According to DFT-PBEsol, the (11-20) surface plane of PbSb2O6-type CaSb2O6 (space group P-31m) (10.5 Å film) has an ionization energy of 7.2 eV.